{"formula": "SnLa3O6", "sg": "Cmc21, #36", "xc": "DFT-r2SCAN", "nearest neighbours (Sn–O) [Å]": 2.06, "nearest neighbours (La–O) [Å]": 2.37}
{"formula": "Ruddlesden–Popper Cd2K3F7", "xc": "DFT-r2SCAN", "nearest neighbours (Cd–F) [Å]": 2.18, "nearest neighbours (K–F) [Å]": 2.53}
{"formula": "C15H17IO3", "sg": "P-1, #2", "xc": "r2SCAN+rVV10", "nearest neighbours (C–H) [Å]": 1.08, "nearest neighbours (C–O) [Å]": 1.24, "nearest neighbours (C–C) [Å]": 1.38, "nearest neighbours (C–I) [Å]": 2.08}
{"formula": "SrCrO5As", "sg": "C2/c, #15", "xc": "r2SCAN+U", "nearest neighbours (As–O) [Å]": 1.70, "nearest neighbours (Cr–O) [Å]": 1.88, "nearest neighbours (Sr–O) [Å]": 2.36}
{"formula": "Bi3GaHf2", "sg": "P-4m2, #115", "xc": "DFT-r2SCAN", "nearest neighbours (Ga–Bi) [Å]": 2.86, "nearest neighbours (Hf–Bi) [Å]": 3.05, "nearest neighbours (Hf–Ga) [Å]": 3.05}
{"formula": "GaAlBi", "sg": "P-1", "xc": "DFT-r2SCAN", "nearest neighbours (Ga–Al) [Å]": 2.64, "nearest neighbours (Ga–Bi) [Å]": 2.99}
{"formula": "C11H13N5O5", "sg": "P1, #1", "xc": "r2SCAN+rVV10", "nearest neighbours (H–O) [Å]": 0.98, "nearest neighbours (H–N) [Å]": 1.02, "nearest neighbours (C–H) [Å]": 1.08, "nearest neighbours (C–O) [Å]": 1.23, "nearest neighbours (C–N) [Å]": 1.30, "nearest neighbours (C–C) [Å]": 1.40}
{"formula": "ScY4La4", "sg": "I4/mmm, #139", "xc": "DFT-r2SCAN", "nearest neighbours (Y–Y) [Å]": 3.53, "nearest neighbours (Y–Sc) [Å]": 3.58, "nearest neighbours (La–Y) [Å]": 3.65}
{"formula": "SrPdSb", "sg": "P-6m2", "xc": "r2SCAN+rVV10", "nearest neighbours (Pd–Sb) [Å]": 2.62, "nearest neighbours (Sr–Pd) [Å]": 3.45}
{"formula": "CeCrAs2O8", "sg": "P-3, #147", "xc": "r2SCAN+U", "nearest neighbours (As–O) [Å]": 1.68, "nearest neighbours (Cr–O) [Å]": 1.96, "nearest neighbours (Ce–O) [Å]": 2.65}
{"formula": "IrRhP", "sg": "F-43m, #216", "xc": "DFT-r2SCAN", "nearest neighbours (Ir–P) [Å]": 2.39, "nearest neighbours (Rh–P) [Å]": 2.39}
{"formula": "CuTi4Hf", "sg": "P4/mmm, #123", "xc": "DFT-r2SCAN", "nearest neighbours (Ti–Cu) [Å]": 2.69, "nearest neighbours (Ti–Ti) [Å]": 2.84, "nearest neighbours (Hf–Hf) [Å]": 2.94}
{"formula": "SbOF", "sg": "P21/c, #14", "xc": "r2SCAN+rVV10", "nearest neighbours (Sb–O) [Å]": 2.01, "nearest neighbours (Sb–F) [Å]": 2.14}
{"formula": "Zn2Pd6B", "sg": "Fm-3m, #225", "xc": "DFT-r2SCAN", "nearest neighbours (Pd–B) [Å]": 2.04, "nearest neighbours (Pd–Zn) [Å]": 2.82}
{"formula": "Ni12CrSi3", "sg": "P4/mmm, #123", "xc": "DFT-r2SCAN", "nearest neighbours (Ni–Ni) [Å]": 2.44, "nearest neighbours (Ni–Si) [Å]": 2.45, "nearest neighbours (Cr–Ni) [Å]": 2.46}
{"formula": "CrAgCaCl6", "sg": "P-31c, #163", "xc": "r2SCAN+U", "nearest neighbours (Cr–Cl) [Å]": 2.38, "nearest neighbours (Ca–Cl) [Å]": 2.72, "nearest neighbours (Ag–Cl) [Å]": 2.77}
{"formula": "In2Ca5Sb6", "sg": "Pbam, #55", "xc": "r2SCAN+rVV10", "nearest neighbours (In–Sb) [Å]": 2.82, "nearest neighbours (Sb–Sb) [Å]": 2.87, "nearest neighbours (Ca–Sb) [Å]": 3.12}
{"formula": "Rb7GdFe6O34P8", "sg": "P-1, #2", "xc": "r2SCAN+U", "nearest neighbours (P–O) [Å]": 1.52, "nearest neighbours (Fe–O) [Å]": 1.89, "nearest neighbours (Gd–O) [Å]": 2.26, "nearest neighbours (Rb–O) [Å]": 2.78}
{"formula": "MgZr2Rh2", "sg": "P4/mbm", "xc": "DFT-r2SCAN", "nearest neighbours (Zr–Rh) [Å]": 2.71, "nearest neighbours (Mg–Rh) [Å]": 2.96}
{"formula": "IrFe4", "sg": "I4/m, #87", "xc": "DFT-r2SCAN", "nearest neighbours (Fe–Fe) [Å]": 2.50, "nearest neighbours (Fe–Ir) [Å]": 2.56}
{"formula": "Zn2DyGdAs2O2", "sg": "P4mm, #99", "xc": "DFT-r2SCAN", "nearest neighbours (Dy–O) [Å]": 2.24, "nearest neighbours (Gd–O) [Å]": 2.28, "nearest neighbours (Zn–As) [Å]": 2.54}
{"formula": "C22H22CoN8O6S2", "sg": "P-1", "xc": "r2SCAN+rVV10", "nearest neighbours (N–H) [Å]": 1.02, "nearest neighbours (C–H) [Å]": 1.08, "nearest neighbours (C–N) [Å]": 1.32, "nearest neighbours (C–C) [Å]": 1.37, "nearest neighbours (O–S) [Å]": 1.46, "nearest neighbours (Co–N) [Å]": 2.10}
{"formula": "In2RbCsCl8", "sg": "I-4, #82", "xc": "r2SCAN+rVV10", "nearest neighbours (In–Cl) [Å]": 2.38, "nearest neighbours (Rb–Cl) [Å]": 3.34, "nearest neighbours (Cs–Cl) [Å]": 3.43}
{"formula": "Ga12CuY4", "sg": "Im-3m, #229", "xc": "DFT-r2SCAN", "nearest neighbours (Cu–Ga) [Å]": 2.54, "nearest neighbours (Ga–Ga) [Å]": 2.76, "nearest neighbours (Y–Ga) [Å]": 3.03}